According to HSE06 with spin–orbit coupling, Al0.625Ga0.375N/In0.125Al0.875N on AlN(0001) (remark: this method failed a lab check: barrier for holes) has a hole barrier from the first layer into the second of -0.0522 eV.

According to HSE06 with spin–orbit coupling, the junction between Al0.8125Ga0.1875As0.3125P0.6875 and ZnSe0.75S0.25 grown on GaAs0.375P0.625(110) has a hole barrier from the first layer into the second of 0.373 eV, a calculated first layer's gap of 2.09 eV and a calculated second layer's gap of 2.52 eV.

At the HSE06 with spin–orbit coupling level, AlN/Al0.625Ga0.375N on GaN(0001) (remark: this method failed a lab check: barrier for holes) shows a hole barrier from the first layer into the second of -0.152 eV.

According to HSE06 with spin–orbit coupling, the junction between ZnO and Mg0.125Cd0.0625Zn0.8125O grown on ZnO(0001) (remark: this method failed a lab check: barrier for holes) has a hole barrier from the first layer into the second of 0.0617 eV.

According to a dielectric-dependent hybrid with spin–orbit coupling, the junction between CaSnO3 and PbTiO3 grown on NdGaO3(001) has a hole barrier from the first layer into the second of -2.01 eV, a calculated first layer's gap of 5.32 eV and a calculated second layer's gap of 2.31 eV.

At the HSE06 with spin–orbit coupling level, the junction between Ge and Zn0.25Mg0.75S0.75Se0.25 grown on GaAs(110) shows a hole barrier from the first layer into the second of 2.68 eV, a calculated first layer's gap of 0.711 eV and a calculated second layer's gap of 3.69 eV.

At the a dielectric-dependent hybrid with spin–orbit coupling level, the junction between CaSnO3 and PbGe0.75Ti0.25O3 grown on GdScO3(001) shows a hole barrier from the first layer into the second of -1.77 eV, a calculated first layer's gap of 4.95 eV and a calculated second layer's gap of 2.44 eV.

According to HSE06 with spin–orbit coupling, the junction between Ge0.90625Si0.09375 and GaSb0.3125P0.6875 grown on GaAs(110) has a hole barrier from the first layer into the second of 0.369 eV, a calculated first layer's gap of 0.745 eV and a calculated second layer's gap of 1.48 eV.

According to HSE06 with spin–orbit coupling, the junction between ZnSe and GaAs grown on GaAs(110) has a hole barrier from the first layer into the second of -0.956 eV, a calculated first layer's gap of 2.32 eV and a calculated second layer's gap of 1.30 eV. Experimentally, the interface of GaAs with ZnSe has a valence band offset of 0.96 eV (in size, varies up to 0.15 eV with processing).

At the a dielectric-dependent hybrid with spin–orbit coupling level, the junction between β-Ga1.5Al0.5O3 and β-Al1.5In0.25Ga0.25O3 grown on β-Ga2O3(001) (remark: this method failed a lab check: barrier for holes) shows a hole barrier from the first layer into the second of 0.299 eV.

At the a dielectric-dependent hybrid with spin–orbit coupling level, the junction between β-AlGaO3 and β-Ga0.75Al1.25O3 grown on β-Al0.25Ga1.75O3(−201) (remark: this method failed a lab check: barrier for holes) shows a hole barrier from the first layer into the second of 0.108 eV.

According to HSE06 with spin–orbit coupling, In0.125Ga0.875N/In0.25Ga0.75N on GaN(0001) (remark: this method failed a lab check: barrier for holes) has a hole barrier from the first layer into the second of -0.134 eV.

At the a dielectric-dependent hybrid with spin–orbit coupling level, the junction between PbTiO3 and NaSb0.75Ta0.25O3 grown on CaTiO3(001) shows a hole barrier from the first layer into the second of 2.30 eV, a calculated first layer's gap of 2.16 eV and a calculated second layer's gap of 4.85 eV.

According to HSE06 with spin–orbit coupling, the junction between Ga0.3125Al0.6875N and AlN grown on In0.14Al0.86N(10−10) (remark: this method failed a lab check: barrier for holes) has a hole barrier from the first layer into the second of 0.362 eV.

According to HSE06 with spin–orbit coupling, Zn0.9375Cd0.0625S0.25Se0.75/Ge on Ge(110) has a hole barrier from the first layer into the second of -1.63 eV, a calculated first layer's gap of 2.33 eV and a calculated second layer's gap of 0.716 eV.

At the HSE06 with spin–orbit coupling level, the junction between InP0.625As0.375 and Si0.125Ge0.75Sn0.125 grown on In0.5Ga0.5As(110) shows a hole barrier from the first layer into the second of -0.790 eV, a calculated first layer's gap of 0.982 eV and a calculated second layer's gap of 0.0781 eV.

At the a dielectric-dependent hybrid with spin–orbit coupling level, the junction between KTaO3 and CaHfO3 grown on SrTiO3(001) shows a hole barrier from the first layer into the second of 0.0390 eV, a calculated first layer's gap of 3.85 eV and a calculated second layer's gap of 6.71 eV.

At the HSE06 with spin–orbit coupling level, the junction between AlP and In0.5Al0.25Ga0.25P grown on GaAs(001) shows a hole barrier from the first layer into the second of -0.261 eV and a calculated first layer's gap of 1.89 eV.

According to HSE06 with spin–orbit coupling, the junction between ZnO and Zn0.9375Cd0.0625O grown on Zn0.9375Cd0.0625O(10−10) (remark: this method failed a lab check: barrier for holes) has a hole barrier from the first layer into the second of 0.0125 eV.

According to a dielectric-dependent hybrid with spin–orbit coupling, β-Al0.75In0.25GaO3/β-AlGaO3 on β-AlGaO3(−201) (remark: this method failed a lab check: barrier for holes) has a hole barrier from the first layer into the second of 0.315 eV.

According to HSE06 with spin–orbit coupling, the junction between ZnO and Zn0.8125Cd0.1875O grown on Cd0.25Zn0.75O(0001) (remark: this method failed a lab check: barrier for holes) has a hole barrier from the first layer into the second of -0.124 eV.

According to HSE06 with spin–orbit coupling, Ge0.9375Sn0.0625/GaAs0.5Sb0.5 on In0.325Ga0.675As(110) has a hole barrier from the first layer into the second of 0.210 eV, a calculated first layer's gap of 0.148 eV and a calculated second layer's gap of 0.832 eV.

At the HSE06 with spin–orbit coupling level, the junction between AlP0.125As0.875 and Ge grown on ZnSe0.9375Te0.0625(110) shows a hole barrier from the first layer into the second of -1.30 eV, a calculated first layer's gap of 1.97 eV and a calculated second layer's gap of 0.641 eV.

According to HSE06 with spin–orbit coupling, the junction between InP and Cd0.9375Mg0.0625S0.875Te0.125 grown on InP(110) has a hole barrier from the first layer into the second of 0.480 eV, a calculated first layer's gap of 1.38 eV and a calculated second layer's gap of 1.74 eV.